Simulation summary

| Crystal | Space group | Theory | Result |
|---|---|---|---|
| trigonal CsCe(SeO4)2 | P-3 | r2SCAN shifted to the HSE06 gap | long-wavelength index of refraction 1.56; ε_inf 2.45; refractive index at 589 nm 1.58; Δn (long-wavelength limit) 0.025; optical birefringence at 589 nm 0.026; Abbe number 70 |
| rhombohedral Rh2S3 | R-3c | r2SCAN shifted to the HSE06 gap | long-wavelength index of refraction 4.13; ε_inf 17.0; refractive index at 589 nm 5.29; Δn (long-wavelength limit) 0.053; optical birefringence at 589 nm 0.587; direct-transition absorption onset at α = 1 × 10⁴ cm⁻¹ 1.44 eV |